DFT results

Formula	Symmetry	Case	observed	Functional	Remark	Result
NaCuAs	P6_3/mmc, hexagonal	-	-	DFT-r2SCAN	-	compression modulus 45 GPa
CuZn4O5	I-4m2	-	-	AM05	doubtful	formation energy per atom -1.21 eV per atom
PbZn3Se2Te2	Cm, monoclinic	+2.4% (010) biaxial strain, out-of-plane dimension fixed	-	DFT-PBE	-	computed min. direct gap 1.165 eV
CsSnClI2	Pmmm, orthorhombic	-	-	PBE+D3(BJ)	-	V/N 41.6 Å^3/atom
high quartz (SiO2)	-	+4.5% axial strain in the [1-100] direction	-	GLLB-SC	doubtful	harmonic mean of the directional hole effective masses 4.098 m_0
LiTl2InF6	Fm-3m, cubic	-	-	DFT-PBE	without LO-TO splitting	highest phonon wavenumber at q = 0 (without LO–TO splitting) 451 cm-1
MgGa2SiO6	P-6m2	at 3 GPa	-	DFT-PBEsol	-	computed min. direct gap 0.732 eV
NbMo3	Cmmm	-2% uniaxial strain along [010]	-	optB88-vdW	-	near-Fermi-level density of states (DOS, window half-width ≈ 0.2 eV) 0.537 states/eV per atom; mean Fermi velocity ⟨v_F⟩ 6.994 10⁵ m/s; total energy per atom referenced to zero strain 5.651 meV per atom; axial stress under uniaxial loading (tensile positive) -5.531 GPa
Y3AlO6	Cm	-2.4% biaxial strain in the (001) plane	-	DFT-PBEsol	-	V/N 13.4 Å^3/atom
YGa2AlP4	Pm, monoclinic	-	-	HSE06@PBE	-	computed min. direct gap 2.095 eV
ZnGeN2	P3m1, trigonal	+2.4% (10-10) biaxial strain, out-of-plane dimension fixed	-	revPBE+D3(BJ)	-	⟨σ_∥⟩ (tension positive) 7.831 GPa
MoN	P6_3/mmc, hexagonal	-3% axial strain in the [0001] direction	unstrained MoN (hexagonal): density = 9.2 g/cm³ (298 K)	DFT-PBE	-	unit-cell edge length a 2.884 angstrom; c-axis lattice parameter 11.07 angstrom; ρ_calc 9.158 g/cm^3; mean nearest-neighbour distance 2.152 angstrom; minimum distance from N to its nearest neighbors 2.139 angstrom; longest N bond length in the first coordination shell 2.192 angstrom